Simulation summary

According to HSE06 on r2SCAN geometries, the O primary knock-on atom (PKA) in silicon dioxide (α-quartz type, 2-fold Si coordination, 180 atoms per supercell, 0 K, a single 39.1 eV knock-on event about 3° off [11-20], at 22° to the vector to a bonded atom, aimed 0.3 Å wide of the O atom 4.9 Å downrange) (remark: not checked against measurements) has an excess potential energy ΔE_pot over the pristine lattice at the trajectory's highest-energy snapshot of 28.83 eV.
At the HSE06 on r2SCAN geometries level, the Si primary knock-on atom (PKA) in cubic ordered Si0.5Ge0.5 (space group F-43m, No. 216) (E_recoil = 22.6 eV, single run, T = 0 K, N = 144 atoms, CN = 4 (Ge), PKA direction [1 1 0.17], 28° off the PKA→Ge bond vector, impact parameter b = 0.5 Å to Si 3.9 Å ahead) (remark: not checked against measurements) shows an excess potential energy ΔE_pot over the pristine lattice at the trajectory's highest-energy snapshot of 18.03 eV.